Simulation summary

formula; symmetry; case; theory; remark; result
K2ZnSiS4; C2/c; temperature: 300; Boltzmann equation in the hybrid HSE06; -; average phonon linewidth as a percentage of frequency at room temperature from a BTE calculation at the HSE06 level 10.50 %
Rb5O; P4/mbm, No. 127; spin-orbit: if heavy; r2SCAN meta-GGA; -; line resistivity at 8 nm linewidth and 300 K (square cross-section, r2SCAN with any spin-orbit coupling correction) 28.5 μΩ·cm
BiScO4; P2/c, No. 13; -; an independent-particle absorption spectrum (r2SCAN, shifted to HSE06's gap); -; calculated absorption onset relative to the band gap 0.24 eV
W3Si2O13; P1, No. 1; -; r2SCAN+U; without LO-TO splitting; maximum zone-center phonon frequency (no LO-TO splitting) 1220 cm⁻¹